DFT results

At the r²SCAN with semicore states level, an In atom (bonded to 6 O at 2.11 to 2.24 Å) in low-density amorphous structure of InGaZnO4 at 5.53 grams per cubic centimetre (defect-free, quenched sample 8) (remark: such values missed their lab check, which had only other elements; a learned potential made the glass) shows a C_Q (e²qQ/h) of ¹¹⁵In of 160 MHz.